Simulation summary

potassium molybdenum rhenium oxide (K₄Mo₃Re₆O₂₇) in P3m1; r2SCAN meta-GGA; formation energy per atom: -1.96 eV atom⁻¹
TaSiTeI₇ in C2/m; r2SCAN+D4; formation energy per atom: -0.40 eV atom⁻¹
Ni₃Pt intermetallic in P6₃/mmc; GGA-PBE; formation energy per atom: -0.04 eV atom⁻¹
PbHfO3 in R3c; r2SCAN+rVV10; formation energy per atom: -2.82 eV atom⁻¹